Computed values

[r2SCAN+rVV10] TaNiS5 (Cmcm), at 300 K: median group velocity vg of the heat carriers in the most thermally resistive direction = 1.8 km/s, median phonon lifetime (heat-carrying modes, minimum-κ direction) = 84 ps
[r2SCAN+rVV10] Ge2 Mn1 Te4 (R-3m, rhombohedral), at 300 K: median group velocity vg of the heat carriers in the most thermally resistive direction = 0.72 km/s, median phonon lifetime (heat-carrying modes, minimum-κ direction) = 20 ps
[r2SCAN+rVV10] AgSbS (Pnma), at 300 K: median group velocity vg of the heat carriers in the most thermally resistive direction = 0.85 km/s, median phonon lifetime (heat-carrying modes, minimum-κ direction) = 3.5 ps
[DFT (r2SCAN)] P1 S1 Tm1 (Pnma, orthorhombic), at 300 K: median group velocity vg of the heat carriers in the most thermally resistive direction = 1.8 km/s, median phonon lifetime (heat-carrying modes, minimum-κ direction) = 20 ps
[r2SCAN+rVV10] Ba1 Ca1 P2 Zn1 (Cmc2_1, orthorhombic), at 300 K: median velocity of phonons carrying heat along the best-conducting direction = 1.5 km/s, median relaxation time of heat-carrying phonons along the highest-κ direction = 8.4 ps
[r2SCAN+U] Co5 O15 Sr6 (C2, monoclinic), at 300 K: median group velocity vg of the heat carriers in the most thermally resistive direction = 1.9 km/s, median phonon lifetime (heat-carrying modes, minimum-κ direction) = 3.7 ps
[r2SCAN+rVV10] Al1 Cu1 P2 Se6 (R3, rhombohedral), at 600 K: median velocity of phonons carrying heat along the best-conducting direction = 1.6 km/s, median relaxation time of heat-carrying phonons along the highest-κ direction = 5.2 ps
[r2SCAN+rVV10] La4 N2 Se1 Te2 (C2/m, monoclinic), at 600 K: median velocity of phonons carrying heat along the best-conducting direction = 1.5 km/s, median relaxation time of heat-carrying phonons along the highest-κ direction = 3.9 ps
[DFT (r2SCAN)] Ba3P3N7 (P2/c), at 600 K: median velocity of phonons carrying heat along the best-conducting direction = 2.3 km/s, median relaxation time of heat-carrying phonons along the highest-κ direction = 12 ps
[DFT (r2SCAN)] RbLiO (Pnma), at 300 K: median group velocity vg of the heat carriers in the most thermally resistive direction = 1.3 km/s, median phonon lifetime (heat-carrying modes, minimum-κ direction) = 3.1 ps
[r2SCAN+rVV10] Al1 Ba2 La1 S5 (Cmc2_1, orthorhombic), at 600 K: median group velocity vg of the heat carriers in the most thermally resistive direction = 1.7 km/s, median phonon lifetime (heat-carrying modes, minimum-κ direction) = 9.9 ps
[r2SCAN+rVV10] P1 S1 Se3 Y1 (P-1, triclinic), at 300 K: median velocity of phonons carrying heat along the best-conducting direction = 1.5 km/s, median relaxation time of heat-carrying phonons along the highest-κ direction = 13 ps
[r2SCAN+rVV10] Pt2 S3 Se1 (C2/m, monoclinic), at 600 K: median group velocity vg of the heat carriers in the most thermally resistive direction = 0.98 km/s, median phonon lifetime (heat-carrying modes, minimum-κ direction) = 52 ps
[r2SCAN+rVV10] Cd1 Mg4 Se5 (P3m1, trigonal), at 300 K: median velocity of phonons carrying heat along the best-conducting direction = 1.5 km/s, median relaxation time of heat-carrying phonons along the highest-κ direction = 23 ps
[r2SCAN+rVV10] Cd1 Cs1 Dy1 Se3 (Cmcm, orthorhombic), at 300 K: median velocity of phonons carrying heat along the best-conducting direction = 1.2 km/s, median relaxation time of heat-carrying phonons along the highest-κ direction = 9.1 ps
[r2SCAN+rVV10] Cr4 Se8 Sr1 (R-3m, rhombohedral), at 300 K: median group velocity vg of the heat carriers in the most thermally resistive direction = 1.1 km/s, median phonon lifetime (heat-carrying modes, minimum-κ direction) = 26 ps
[DFT (r2SCAN)] As2 O6 Sr1 (P-31m, trigonal), at 300 K: median velocity of phonons carrying heat along the best-conducting direction = 2.8 km/s, median relaxation time of heat-carrying phonons along the highest-κ direction = 9.3 ps
[DFT (r2SCAN)] MgMoN2 (P63/mmc), at 600 K: median velocity of phonons carrying heat along the best-conducting direction = 3.7 km/s, median relaxation time of heat-carrying phonons along the highest-κ direction = 6.0 ps
[DFT (r2SCAN)] KNpN2 (C2/m), at 600 K: median velocity of phonons carrying heat along the best-conducting direction = 2.4 km/s, median relaxation time of heat-carrying phonons along the highest-κ direction = 3.6 ps
[DFT (r2SCAN)] pseudolyonsite (copper(II) orthovanadate), at 300 K: median velocity of phonons carrying heat along the best-conducting direction = 2.8 km/s, median relaxation time of heat-carrying phonons along the highest-κ direction = 16 ps
[r2SCAN+rVV10] Ta2PdSe2S4 (C2/m), at 600 K: median group velocity vg of the heat carriers in the most thermally resistive direction = 1.1 km/s, median phonon lifetime (heat-carrying modes, minimum-κ direction) = 40 ps
[r2SCAN+rVV10] scandium(III) chloride (R-3, rhombohedral), at 300 K: median velocity of phonons carrying heat along the best-conducting direction = 1.9 km/s, median relaxation time of heat-carrying phonons along the highest-κ direction = 6.5 ps
[r2SCAN+rVV10] In1 K1 Te2 (I4/mcm, tetragonal), at 300 K: median group velocity vg of the heat carriers in the most thermally resistive direction = 1.1 km/s, median phonon lifetime (heat-carrying modes, minimum-κ direction) = 25 ps
[DFT (r2SCAN)] Cu2 O3 Zn1 (Pmmn, orthorhombic), at 300 K: median velocity of phonons carrying heat along the best-conducting direction = 2.4 km/s, median relaxation time of heat-carrying phonons along the highest-κ direction = 4.2 ps